Calculated properties

1. V4WRu5 in P4/mmm: r²SCAN R at λ = 450 nm 63 %, R at λ = 550 nm 60 %, R at λ = 633 nm 59 %, R at λ = 650 nm 59 %
2. calcium tantalum oxynitride in I4/mcm, tetragonal: r²SCAN K/G 1.53, longitudinal sound velocity vL 7.17 km s⁻¹, transverse acoustic velocity 4.23 km s⁻¹, Debye sound velocity vD 4.69 km s⁻¹, Debye temp. 607 K, κL,min 1.6 W/m·K
3. Ba2CeNiO5 in Cmc2_1, orthorhombic: r2SCAN+U me* (DOS) 17 m0, effective DOS Nc (T = 300 K) 1.8e+21 cm^-3, spacing of the two lowest conduction bands in the spin channel of the CBM 0.00 eV, effective mass of a hole (m*h) 4.5 m0, density-of-states mass md* for holes 6.5 m0, valence-band effective DOS at room temperature 4.2e+20 cm^-3
4. CrCmTeO6 in P-31c, trigonal: r2SCAN+U me* (DOS) 0.35 m0, effective DOS Nc (T = 300 K) 5.2e+18 cm^-3, spacing of the two lowest conduction bands in the spin channel of the CBM 0.35 eV, spin splitting between the conduction band edges 0.47 eV, effective mass of a hole (m*h) 7.7 m0, density-of-states mass md* for holes 13 m0
5. LiInRh4O8 in F-43m: r²SCAN K/G 3.37, longitudinal sound velocity vL 5.82 km s⁻¹, transverse acoustic velocity 2.68 km s⁻¹, Debye sound velocity vD 3.02 km s⁻¹, Debye temp. 398 K, κL,min 1.2 W/m·K
6. FeCm4OS6 in P6_3mc, hexagonal: r²SCAN average electron effective mass 4.70 m0
7. BaCuZn in P-6m2: r²SCAN mean Ba Bader volume 29.2 Å3, mean Cu Bader volume 24.9 Å3, mean Zn Bader volume 24.9 Å3
8. NaAgCd2Cl6 in C2/c: r2SCAN+rVV10 E_hull 70 meV per atom, cohesive energy of the solid 2.84 eV per atom, mass per unit volume 3.66 g/cm³
9. Cr3CoIr4 in I4/mmm, tetragonal: r²SCAN Fermi-level DOS including spin-orbit effects 0.72 per eV per atom, atomisation energy per atom including spin-orbit effects 5.29 eV per atom
10. RbTiICl4 in C2/m, monoclinic: r2SCAN+rVV10 minimum Ti–Cl interatomic distance 2.21 Å, minimum Ti–I interatomic distance 2.82 Å, minimum Rb–Cl interatomic distance 3.26 Å
11. CsGeAsCl6 in P312, trigonal: r2SCAN+SOC SOC-induced valence-band spin splitting 8 meV, spin-orbit-induced spin splitting in the conduction band 7 meV, linear spin-splitting coefficient of the conduction band 0.14 eV Å
12. Sr2NiRh3Sn4 in P-4m2, tetragonal: r²SCAN R at λ = 450 nm 46 %, R at λ = 550 nm 57 %, R at λ = 633 nm 60 %, R at λ = 650 nm 60 %
13. BaRhIn2 in Cmcm, orthorhombic: r²SCAN 5p orbital population per In atom (occupied states) 2.2, indium 5p band centre (filled states only, Fermi level at zero) -2.46 eV
14. VCrGa in I4mm: r²SCAN E_hull 0.0 meV per atom, cohesive energy of the solid 3.87 eV per atom, mass per unit volume 6.93 g/cm³
15. Sr2Ni3RhAs4 in P-4m2, tetragonal: r²SCAN heat of formation -0.7 eV per atom
16. InGaPaCl6 in P-31c, trigonal: HSE calculated bandgap energy 3.4 eV
17. U4Ru7As6 in Im-3m, cubic: r²SCAN (remark: metallic, and in good metals electrons carry most of the heat) K/G 1.93, longitudinal sound velocity vL 4.97 km s⁻¹, transverse acoustic velocity 2.75 km s⁻¹, Debye sound velocity vD 3.06 km s⁻¹, Debye temp. 354 K, κL,min 0.88 W/m·K
18. EuMoON2 in P1, triclinic: r²SCAN heat of formation -1.6 eV per atom
19. Ni4Cu3Sn in Pmma, orthorhombic: r²SCAN small-sphere absorption in water over the 400–700 nm range 21 μm²/μm³, small-sphere absorption in water over the 700–1350 nm range 4.6 μm²/μm³
20. PdBr4Cl in P-1, triclinic: r2SCAN+rVV10 shifted to the HSE06 gap n∞ 2.53, optical dielectric constant 6.42, real refractive index (589 nm) 3.40, birefringence in the long-wavelength limit 0.484, birefringence Δn at 589 nm 1.376, E_onset (direct absorption, α = 1/μm) 1.54 eV
21. Pa6CCl15 in I4mm, tetragonal: r2SCAN+rVV10 shifted to the HSE06 gap calculated optical absorption onset relative to Eg 0.24 eV, E_onset (direct absorption, α = 10/μm) 1.16 eV, direct absorption coefficient at 589 nm 22 per μm, photovoltaic efficiency limit of a 0.5 μm film from direct optical transitions 23.7 %
22. TaNb5 in Cmmm, orthorhombic: r²SCAN (remark: metallic, and in good metals electrons carry most of the heat) Wiedemann–Franz estimate of κe at room temperature 32 W/m·K, K/G 5.59, longitudinal sound velocity vL 4.73 km s⁻¹, transverse acoustic velocity 1.80 km s⁻¹, Debye sound velocity vD 2.04 km s⁻¹, Debye temp. 232 K, κL,min 0.67 W/m·K
23. SrPd2Sn in R-3m: r²SCAN (remark: metallic, and in good metals electrons carry most of the heat) K/G 2.29, longitudinal sound velocity vL 3.65 km s⁻¹, transverse acoustic velocity 1.92 km s⁻¹, Debye sound velocity vD 2.15 km s⁻¹, Debye temp. 221 K, κL,min 0.50 W/m·K
24. Mn2Pd4InSn in R-3m: r²SCAN relative change in magnetic moment per unit volumetric strain, (dM/M)/(dV/V) 0.24, hydrostatic bulk modulus 139 GPa